[hybrid DFT (HSE06)] Cr2Hf3In3 [Immm, #71], FM spin arrangement: electronic DOS in a window of about ±0.4 eV centered on the Fermi energy = 0.500 states/eV per atom, spin polarisation in the vicinity of the Fermi level = -38.05 %, largest atomic spin magnetic moment = 3.043 μB
[DFT-PBEsol] Ba2FeO6Pb [P4/mmm, #123]: calculated E_gap = 0.00 eV
[DFT-PBEsol] Hf2N4Zr3 [P-3m1, #164] (remark: doubtful): electronic DOS in a window of about ±0.2 eV centered on the Fermi energy = 0.474 states/eV per atom
[DFT (r2SCAN)] rock-salt yttrium nitride, ε_biax = -1.6% in the (110) plane (remark: without LO-TO splitting): highest phonon wavenumber at q = 0 (without LO–TO splitting) = 255 cm-1
[DFT (r2SCAN)] Pt5RuZn4 [P4/mmm, #123]: density ρ = 15.35 g/cc, average nearest-neighbour interatomic distance = 2.664 Å, a = 3.202 Å, unit-cell edge length c = 14.11 Å, average Ru-site bond length (14 nearest neighbors) = 2.829 Å
[PET-MAD-S 1.6 (machine-learned potential)] AgF6GeTl [F-43m, #216] (remark: without LO-TO splitting): highest phonon wavenumber at q = 0 (without LO–TO splitting) = 607 cm-1
[TM] FeIrMnGa [F-43m]: atomic volume = 13.0 Å3/atom
[hybrid DFT (HSE06)] AlKTe2 [P4_2/m, #84]: atomic volume = 49.7 Å3/atom
[mBEEF] CdRhCo2C [P4/mmm]: total magnetic moment per atom = 0.47 Bohr magnetons per atom
[N12] CaSbTe3 [R-3, #148]: effective mass of electrons = 0.52 m0
[PET-OMat-S (machine-learned potential)] Pt4Ni3PdAu4Al4 [I4mm] (remark: without LO-TO splitting): highest phonon wavenumber at q = 0 (without LO–TO splitting) = 389 cm-1
[DFT-PBEsol] Se8Ti4V [C2/m, #12]: atomic volume = 19.5 Å3/atom
[RPA@r²SCAN] GaHf4N2Ni [P-6m2, #187]: E_form = -1.02 eV per atom
[MACE-MPA-0 (machine-learned potential)] O6SW [Cmmm, #65] (remark: without LO-TO splitting): highest phonon wavenumber at q = 0 (without LO–TO splitting) = 945 cm-1
[DFT-PBEsol] Na2HI [P4/mmm]: calculated E_gap = 2.71 eV
[DFT (r2SCAN)] CGe4SiSn4 [P1, #1], (001) in-plane biaxial strain of +1%, no out-of-plane cell relaxation: calculated E_gap = 0.00 eV
[DFT (r2SCAN)] PtNi5Al6 [Cmmm]: atomic volume = 12.2 Å3/atom
[DFT (r2SCAN)] AsCd2N3 [Cmc2_1, #36]: direction-averaged hole mass mh (harmonic mean) = 1.024 m0
[evGW@r²SCAN] H8Si [I-4m2, #119], under 1 GPa pressure: calculated E_gap = 11.93 eV
[DFT (r2SCAN)] CoCrMn2 [Fm-3m, #225] (remark: doubtful: the run may have ended in a false, metastable or unconverged electronic or spin state): E_form = 0.36 eV per atom
[DFT (LDA)] CdCu3Mg2Y3 [Amm2, #38], ε_biax = -0.75% in the (001) plane: calculated E_gap = 0.00 eV
[SCAN+rVV10] Ca2InLaS4 [P2/m, #10], ε_biax = -1.2% in the (001) plane: atomic volume = 25.0 Å3/atom
[hybrid DFT (HSE06)] CdLi2S2Se2Si [Cc, #9], ε_biax = +1.5% in the (001) plane: calculated E_gap = 2.90 eV
[DFT-PBEsol] Co3Si [P6_3/mmc, #194]: total magnetic moment per atom = 0.72 Bohr magnetons per atom
[DFT (LDA)] Co2GeNi2Si [P4mm, #99] (remark: doubtful): E_form = -0.35 eV per atom
[DFT (r2SCAN)] Fe4Mo3NbTi4 [P2/m, #10], under 8 GPa pressure: electronic DOS in a window of about ±0.4 eV centered on the Fermi energy = 0.929 states/eV per atom
[DFT (LDA)] AlCCuFe2 [P4/mmm, #123]: orbital moment of the most magnetic element = 0.014 μB, isotropic Poisson ratio (VRH) = 0.314, vL (polycrystal) = 7.362 km/s, polycrystalline transverse sound velocity = 3.831 km/s, ΘD (elastic) = 589.1 K
[DFT-PBEsol] CsNaPdSe2 [Imm2, #44]: atomic volume = 28.2 Å3/atom
[DFT (r2SCAN)] Ge4Se3Sn2Te3 [C2/m, #12]: atomic volume = 27.1 Å3/atom
[DFT (r2SCAN)] CuNV3 [Pm-3m, #221]: density ρ = 6.583 g/cc, average nearest-neighbour interatomic distance = 2.097 Å, a = 3.873 Å, average V-site bond length (2 nearest neighbors) = 1.937 Å
[revTPSS] CuRu3Y2 [R-3m, #166], ε_biax = +3.6% in the (0001) plane: electronic DOS in a window of about ±0.2 eV centered on the Fermi energy = 1.183 states/eV per atom
[DFT-PBEsol] O6Pb2ScV [P4/mmm, #123]: atomic volume = 12.4 Å3/atom